compound, symmetry, system, method, remark, formation enthalpy [eV per atom], lab value
CdBr2, -, free-standing 2D crystal, DFT-LDA, -, -1.14, -
RbK2Tl3I6, No. 12, -, vdW-DF-C09, doubtful: it includes the strain energy of another functional's geometry, -1.45, -
Ni2CuIn, No. 123, -, SCAN+rVV10, -, -0.05, -
V5Cu, No. 123, -, SevenNet-l3i5 (machine-learned potential), -, 0.04, -
NbMo2SiN2, No. 99, -, RPA@r2SCAN, -, -0.13, -
Cu2In2Te3S, C2, -, PET-OMAD-S (machine-learned potential), -, -0.27, -
MgZnO2, Pmmn, -, MACE-MPA-0 (machine-learned potential), -, -2.13, -
In3AlAs4, No. 6, ordered P1 structure with 42% unlike-atom pairs, GGA-PBEsol, -, -0.24, -
Ru6HfGe4, P-6m2, -, HSE, -, -0.36, -
TiVCSi, No. 164, -, DFT-LDA, doubtful: it includes the strain energy of another functional's geometry, -0.75, -
Rh2Pt2Ni3Al7, No. 123, -, MS-PBEl, -, -0.93, -
AgBiS2, No. 160, -, GGA-PBEsol, -, -0.12, "AgBiS2 (phase not stated): formation enthalpy = -118.6 kJ/mol (298 K, EMF)"
SrPt2GaAl, No. 119, -, HSE, doubtful: it includes the strain energy of another functional's geometry, -0.99, -
CsAgBr2F, No. 139, -, WC, doubtful: it includes the strain energy of another functional's geometry, -1.28, -
Ta7Ni6, No. 166, -, HSE, -, -0.20, -
C26H26Br2N2O3, No. 2, -, rVV10, -, -0.13, -
CaAu5Si2, No. 71, -, GGA-PBEsol, -, -0.36, -
Au2CuSn, No. 225, -, PBEsol+D3, doubtful: it includes the strain energy of another functional's geometry, -0.06, -
TiCu3, Pmmn, -, WC, doubtful: it includes the strain energy of another functional's geometry, -0.10, -
SrCu2SiTe4, I222, -, DFT-LDA, -, -0.38, -
Cd5ZnSe3Te3, No. 156, -, GGA-PBEsol, -, -0.46, -
CoAu3Sn4, No. 164, -, r²SCAN, -, -0.08, -
Cd2Hg3ZnS6, No. 8, -, rVV10, doubtful: it includes the strain energy of another functional's geometry, -0.44, -
RaP2O6, No. 162, -, HSE, -, -2.40, -